{"compound": "AlN(0001), with NH2 on three in four of the top Al atoms and NH3 on the rest", "system": "Mo(CO)6 adsorbed, 1.00 nm² cell, gas at 10 Pa", "method": "transition-state theory on optB88-vdW//r2SCAN+rVV10", "remark": "not checked against measurements; the polar slab has an unscreened field", "log10 of the equilibrium fractional coverage by the intact molecule, ignoring reactions (250 °C)": -8.4}